DFT results

Within r2SCAN meta-GGA, BaNiRuSb2 in P4/nmm is found to have a volume of 23.9 Å³ per atom.
CoMnS2 in I-42d was studied in r2SCAN meta-GGA, where its density equals 3.80 g/cm³ and its cohesive energy equals 4.27 eV/atom.
Li3CoNiGa3 in R3m (no spin) was studied in r2SCAN meta-GGA, where its energy of formation equals -0.26 eV per atom.
Within r2SCAN meta-GGA, NaTl2AlF6 in Fm-3m is found to have a net moment of 0.00 μB per atom.